Computed values

Task: estimate the r2SCAN meta-GGA result for H at an interstitial site (H_i) in Ge (at the experimental lattice parameters, charge state +1) (remark: such values missed their lab check; one k-point can split like atoms by about 0.3 eV).
Answer: mean initial-state Ge 2p binding energy shift of 2 atoms at 1.7 Å from the defect centre, relative to the pristine crystal 0.65 eV, mean initial-state Ge 2p binding energy shift of 6 atoms at 3.2 Å from the defect centre, relative to the pristine crystal 0.27 eV and mean initial-state Ge 2p binding energy shift of 7 atoms at 4.2 Å from the defect centre, relative to the pristine crystal 0.23 eV

Task: estimate the RPA@PBEsol//r²SCAN+rVV10 result for SiH4 adsorbed on α-quartz SiO2(0001) with 9.7 geminal silanols per nm² (coverage 0.70 per nm², intact) (remark: not checked against measurements).
Answer: E_ad (negative values indicate attraction to the surface) -0.13 eV

Task: estimate the HSE06 hybrid DFT result for H at an interstitial site paired with Si incorporated on the B sublattice (H_i–Si_B) in c-BN (lowest formation energy configuration for each q) (remark: the pair may not be bound; not checked against measurements).
Answer: relaxation volume of the defect with charge +2, electron chemical potential at the VBM 11.5 Å^3, defect relaxation volume in charge state +2 at E_F = E_CBM 12.6 Å^3, lower bound over defect orientations of the formation energy change per unit tensile biaxial strain in the (001) plane, charge +2, Fermi level at VBM -474 meV/%, (dE_f/dε_∥)_max over orientations, (001) biaxial strain, tension positive, q = +2, E_F = E_VBM -424 meV/%, strain derivative of the defect formation energy for uniaxial stress along [110] (tensile strain positive), charge state +2, E_F at the VBM, minimum over defect orientations -311 meV/% and max ∂E_form/∂ε for [110] uniaxial stress, tension positive, maximum taken over orientations, charge state q = +2, ε_F = VBM -164 meV/%

Task: estimate the LAK result for PdLi2H2 [I4/mmm, no. 139] (DFT-r2SCAN optimised crystal structure).
Answer: v_F (Fermi-surface average) 7.51 ×10⁵ m/s

Task: estimate the PBEsol on HSE06 geometries result for Si incorporated on the In sublattice paired with N incorporated on the O sublattice (Si_In–N_O) in bixbyite In2O3 [Ia-3, no. 206] (charge +1, spin 1/2, on the In site with 6 O at a mean 2.19 Å, about C1 symmetry, nucleus: O with 4 In at 2.16 to 2.18 Å, 2.77 Å from the atom with the most spin) (remark: this charge is never the stable one).
Answer: isotropic part of the ¹⁷O hyperfine tensor -6.47 MHz, anisotropic part b of the ¹⁷O hyperfine interaction (A∥ = a_iso + 2b) -6.36 MHz, nuclear quadrupole coupling constant of ¹⁷O 0.78 MHz and net spin within the atom's Voronoi cell 0.037 electrons

Q: What does r²SCAN+rVV10 give for ZrCp(NMe2)3 adsorbed on bare Cu2O(111) (coverage 0.81 per nm², intact) (remark: not checked against measurements; partly dissociated, with a bond stretched by over 18%; distant slab atoms move, so it may depend on the cell's size; the surface is metastable, as it has a lower form)?
A: The E_ad (negative values indicate attraction to the surface) is -3.20 eV.

Q: What does r²SCAN+rVV10 give for orthorhombic antipolar ZrO2 (space group No. 61, Pbca) containing ytterbium on 18.8% of its cation sites and charge-balancing oxygen vacancies on 4.69% of its O sites (zero pressure, one Zr26Yb6O61 SQS) (remark: not checked against measurements; a more distorted form of the stress-free antipolar phase is lower; 4f levels left out)?
A: The calculated VBM–CBM gap (counting any defect levels) is 4.11 eV.

Task: estimate the r²SCAN+rVV10 on rescaled rev-vdW-DF2 geometries result for O at a subsurface interstitial site of Si-terminated C54-TiSi2(111) (axes a < b < c, the most weakly bound atom of an adsorbed layer of 4.4 O atoms/nm² (3 per cell), with the others left on the surface, most stable site up to 2.15 Å deep) (remark: the same calculation in rev-vdW-DF2 missed its lab check on pure metals; the clean surface is partly reconstructed; metastable, as a structure with a displaced host atom lies lower).
Answer: E − E(O on surface) 1.39 eV

Q: What does PBEsol on r²SCAN geometries give for the coherent twin boundary with (111) as the twin plane in TaIr3 [Pm-3m, no. 221] (remark: not checked against measurements)?
A: The planar fault energy is -12.4 mJ/m².

Task: estimate the DFT (PBEsol) result for BaSnO3 in its perovskite form ((111)-oriented film under +2% biaxial strain, space group R-3c, pseudocubic setting with a ≤ b ≤ c) (remark: the same calculation in r2SCAN+rVV10 missed its lab check; functionals give different space groups; r2SCAN+rVV10 missed a lab check of how strain shifts anatase's soft mode).
Answer: ω_soft (E ∥ a) 116 cm⁻¹, soft-mode frequency (E ∥ b) 116 cm⁻¹ and soft-mode frequency along the c axis 116 cm⁻¹

Q: What does RPBE on rescaled r²SCAN geometries give for an unsupported 1.77-nm-thick nanosheet with (001) faces, made of NbAs [I41md, no. 109] (12 atomic layers thick, inequivalent surfaces, Nb-terminated top covered by an ordered hydrogen overlayer at 8.3 atoms nm⁻², T = 300 K, current ∥ the more conductive in-plane ⟨100⟩ axis) (remark: not checked against measurements; functionals differ widely on its moments)?
A: The Sharvin conductance per unit width with E_F shifted by -0.2 eV is 9.87 G₀/nm, the Sharvin conductance per unit width with E_F shifted by -0.1 eV is 10.3 G₀/nm, the Sharvin conductance per unit width with E_F shifted by +0.1 eV is 5.36 G₀/nm and the Sharvin conductance per unit width with E_F shifted by +0.2 eV is 3.46 G₀/nm.

Q: What does r2SCAN meta-GGA give for an O atom (bonded to 3 In at 2.03 to 2.09 Å) in non-crystalline In–Ga–Zn oxide with [In]:[Ga]:[Zn] = 3:1:1 (pristine structure from quench run 2) (remark: such values missed their lab check; a learned potential made the glass)?
A: The ¹⁷O quadrupole coupling C_Q (eQV_zz/h) is 4.93 MHz and the asymmetry parameter of the nuclear quadrupole interaction is 0.35.

Task: estimate the r²SCAN+rVV10 result for the reaction Hf(OiPr)4 → Hf(OiPr)3* + OiPr* (Hf(OiPr)4 = tetraisopropoxohafnium) at a full inhibitor layer of bis(dimethylamino)dimethylsilane (bound by SiMe2(NMe2)2 → SiC4H12N* + C2H6N*; 1.3 per nm²) on bare W(110) (1.48 nm² cell) (remark: not checked against measurements; the inhibitors move aside, over an unknown barrier).
Answer: reaction energy from the separated reactants to the adsorbed products 0.05 eV

Task: estimate the rev-vdW-DF2 result for solid W(C2HF6P)(CO)5 (C2HF6P has SMILES FC(F)(F)PC(F)(F)F) (molecular crystal, space group P-1, 2 formula units per primitive cell) (remark: this method missed its lab check on differences between like compounds; melting and decomposition are ignored; this method overstates metal-organics' vapor pressures, on average over tenfold; a very soft mode may overstate the entropy and pressure; this functional's sublimation energies depend on the pseudopotentials).
Answer: log10 of the -50 °C saturation vapor pressure in Pa -1.4, log10 of the 0 °C saturation vapor pressure in Pa 2.2, log10 of the 25 °C saturation vapor pressure in Pa 3.6, log10 of the 50 °C saturation vapor pressure in Pa 4.7 and subl. temp. (VP = 1 mmHg) 271 K

Q: What does PBEsol on r²SCAN geometries give for interstitially incorporated Ru in amorphous TiO2 (net charge 0, mean of the cells) (remark: not checked against measurements; a learned potential made the glass; a saddle is unconfirmed)?
A: The ΔE‡ for 10 Å migration from the lowest-energy site is 2.03 eV.

Task: estimate the scalar-relativistic r²SCAN result for an isolated pair of neutral Cd and In atoms (lowest electronic state found, classical scattering by the repulsive part of the potential, by centre-of-mass energy) (remark: not checked against measurements).
Answer: MTCS at 100 eV 5.43 Å², MTCS at 300 eV 3.54 Å², MTCS at 1000 eV 1.97 Å² and MTCS at 3000 eV 1.08 Å²

Q: What does rev-vdW-DF2 give for CH2NH2(ads) on Al3Ti(110) with Al termination (remark: this method missed its lab check)?
A: The formation energy taking CH4(g), NH3(g) and H2(g) as reference states is 0.52 eV.

Task: estimate the ωB97M-V//ωB97X-D3(BJ) result for gaseous OsI4⁻ (anion of: osmium tetraiodide).
Answer: lowest-energy spin multiplicity 4

Q: What does r2SCAN meta-GGA give for self-localized holes in the peroxide configuration (q = +2) in an amorphous In-Ga-O network with 1 In to every 1 Ga (average taken over sites lying at the VB edge E_V) (remark: a learned potential made the glass; not checked against measurements, and a related check on crystals missed)?
A: The E_CBM - E(0/2+) is 1.42 eV and the E(0/2+) - E_VBM is 0.20 eV.

Task: estimate the r²SCAN + Kubo-Greenwood on PBEsol geometries result for randomly placed Al atoms on Cu sites in CuAl [C2/m] (12.0 per 100 lattice sites, or 24% of the Cu sites, atoms at rest, averaged over directions) (remark: not checked against measurements).
Answer: residual (zero-temperature) resistivity 47.9 μΩ-cm and residual resistivity per unit defect concentration 4.0 μΩ cm per % of sites

Q: What does DD-PBE0 on HSE06 geometries give for O on C's site next to a vacancy of C in C [Fd-3m] (charge -2, spin 1, about Cs symmetry, nucleus: C with 3 C at 1.49 to 1.50 Å, 2.69 Å from the atom with the most spin, mean of 2 alike)?
A: The isotropic ¹³C hyperfine coupling constant is 132 MHz, the dipolar ¹³C hyperfine coupling constant T (A∥ = a_iso + 2T) is 26.5 MHz and the net spin within the atom's Voronoi cell is 0.498 electrons.

Task: estimate the rev-vdW-DF2 result for a single Ga-for-Rh substitution 0.2 Å under the mixed Al–Rh termination of RhAl(110).
Answer: height of Ga relative to the top atomic plane of the clean surface 0.38 Å, shift of Ga from its lattice site 0.57 Å, shortest d(Ga–Al) 2.73 Å, shortest d(Ga–Rh) 2.82 Å, net charge on gallium (Bader partitioning) -0.23 e and maximum relaxation distance of any host atom 0.22 Å

Q: What does HSE06 ΔSCF on r²SCAN geometries give for the O atom (of those within 4 Å) whose 1s level changes most at an O vacancy (charge +2) in low-density a-InGaZnO4 (ρ = 5.53 g/cm³) (remark: not checked against measurements; a learned potential made the glass; without the cell's charged background, about 0.2 eV higher per unit of positive charge; some sites include a lasting rearrangement of the glass)?
A: The mean O 1s binding energy of 32 sites minus that of all O atoms in the defect-free film is 0.48 eV, the O 1s BE shift vs. the defect-free film's O mean (lowest of 32 sites) is -0.94 eV, the highest of 32 site-resolved oxygen 1s binding-energy shifts, with the oxygen mean in the defect-free film taken as zero is 1.58 eV, the O 1s core-level shift (CLS) from the mean O 1s binding energy of the defect-free film, averaged over the 5 sites with 2 In and 1 Ga nearest neighbours is 0.16 eV, the ΔE_B(O 1s) relative to the O average in the defect-free film (mean of the 3 sites coordinated to 2 In, 1 Ga and 1 Zn) is 0.72 eV and the ΔE_B(O 1s) relative to the O average in the defect-free film (mean of the 4 sites coordinated to 1 In, 1 Ga and 1 Zn) is 0.31 eV.

Task: estimate the PBEsol on r²SCAN geometries result for a neutral Nb vacancy in Nb2N [P-31m] (remark: not checked against measurements).
Answer: formation energy with μ_Nb = E_bulk(Nb) 3.18 eV